DFT results

r2SCAN-D4//ωB97X-D3(BJ) gives the gas-phase electron-impact dissociative ionization TiOBr2 + e⁻ → O⁺ + TiBr2 + 2e⁻ (remark: not checked against measurements) a thermochemical threshold at 0 K of 20.51 eV.
B2GP-PLYP-D3(BJ)//ωB97X-D3(BJ) gives the gas-phase dissociative ionization e⁻ + CoMe → Co + CH3⁺ + 2 e⁻ (remark: not checked against measurements; the double hybrid and the other functionals disagree; spin-contaminated; an electronic state is unsure) a thermochemical threshold at 0 K of 11.52 eV.
B2GP-PLYP-D3(BJ)//ωB97X-D3(BJ) gives the gas-phase ion-pair formation e⁻ + AlH2(SMe) → AlH2⁺ + SMe⁻ + e⁻ (remark: not checked against measurements) a thermochemical threshold at 0 K of 9.18 eV.
r2SCAN-D4//ωB97X-D3(BJ) predicts that the dipolar dissociation (DD) channel e⁻ + SbH2 → H⁻ + [SbH]⁺ + e⁻ (gas phase) (remark: not checked against measurements) has a thermochemical threshold at 0 K of 10.76 eV.
B2GP-PLYP-D3(BJ)//ωB97X-D3(BJ) predicts that the gas-phase dissociative electron attachment e⁻ + SiF3(NEtMe) → SiF3⁻ + NEtMe (remark: not checked against measurements) has a thermochemical threshold at 0 K of 2.18 eV.
B2GP-PLYP-D3(BJ)//ωB97X-D3(BJ) predicts that the gas-phase dissociative electron attachment e⁻ + RhClBr2 → RhClBr⁻ + Br (remark: not checked against measurements; a ground state's spin is unsure) has a thermochemical threshold at 0 K of -1.50 eV.
B2GP-PLYP-D3(BJ)//ωB97X-D3(BJ) predicts that H⁻ production by DEA to gas-phase MgH2 with MgH as the neutral fragment (remark: not checked against measurements) has a thermochemical threshold at 0 K of 2.36 eV.
PBE0-D3(BJ)//ωB97X-D3(BJ) gives the gas-phase dissociative electron attachment e⁻ + Co(CO)2(NO)(PH3) → Co(CO)2(PH3)⁻ + NO (remark: not checked against measurements; the double hybrid and the other functionals disagree) a thermochemical threshold at 0 K of 1.02 eV.
PBE0-D3(BJ)//ωB97X-D3(BJ) predicts that the gas-phase electron-impact dissociative ionization SiOF(OH) + e⁻ → F⁺ + SiO(OH) + 2e⁻ (remark: not checked against measurements) has a thermochemical threshold at 0 K of 23.52 eV.
PBE0-D3(BJ)//ωB97X-D3(BJ) gives the gas-phase dissociative electron attachment e⁻ + Zr(NMe2)2 → Zr(NMe2)⁻ + NMe2 (remark: not checked against measurements; a ground state's spin is unsure) a thermochemical threshold at 0 K of 3.30 eV.
PBE0-D3(BJ)//ωB97X-D3(BJ) gives MnO2⁻ formation by electron attachment to gas-phase MnO3 with loss of a neutral oxygen atom (remark: not checked against measurements; the double hybrid and the other functionals disagree) a thermochemical threshold at 0 K of 1.06 eV.
PBE0-D3(BJ)//ωB97X-D3(BJ) gives dissociative electron attachment to gas-phase SnF4(PH3) giving SnF3(PH3)⁻ (a weakly bound complex of fragments) + F (remark: not checked against measurements) a thermochemical threshold at 0 K of 0.74 eV.